First-principles data

According to HSE06 on r2SCAN+rVV10 geometries, an isolated slab with 2 metal-atom layers built from bulk P42/nmc ZrO2 in the (101) orientation (hkl in the 3.6 × 3.6 × 5.2 Å cell setting, 4 H2O/45 Å² adsorbed on each face) (remark: not checked against measurements; sensitive to the arrangement of H; the k-mesh can miss a band edge) has an energy from the valence band maximum to the vacuum level (average of both surfaces) of 6.79 eV, an electron affinity χ (two-surface average) of 1.01 eV and a computed band-gap energy (counting any surface states) of 5.8 eV.
According to one-shot HSE06 on r2SCAN+rVV10 orbitals and geometries, a Pca2_1 HfO2 (111) slab in vacuum (5 cation layers) (1 by 2 cell, polar axis c, positive face takes up 3 OH⁻ and negative face an equal number of H⁺ per 90 Å² cell) (remark: not checked against measurements; sensitive to the arrangement of H; the k-mesh can miss a band edge) has an ionization potential (IP) on the positive-polarization side of 7.10 eV, an ionization energy (IE) at the face with negative polarization charge of 6.25 eV, an electron affinity (EA) on the face with positive polarisation charge of 1.76 eV, an EA of the negatively polarized surface of 0.92 eV and a computed band-gap energy (counting any surface states) of 5.3 eV.